Simulation summary

With ωB97X, we obtain for trigonal ordered In0.5Al0.5N (P3m1, trigonal) a computed Eg (direct) of 6.984 eV. Experimentally, In0.5Al0.5N (alloy, wurtzite, P63mc) has an optical gap of 2.56 eV (film, sputtered on sapphire, degenerate n-type 10^20-10^21 cm-3, Burstein-Moss shifted).

Calculations on indium(III) phosphide (under biaxial strain of +2% in the (110) plane, other dimensions fixed) with HSE yield a computed Eg (direct) of 1.041 eV, an energy difference ΔE with respect to the unstrained lattice of 10.20 meV atom⁻¹ and a direction-averaged in-plane stress σip (positive for tension) of 3.047 GPa. When unstrained InP (F-43m) is measured, the band gap is 1.34 eV (298 K).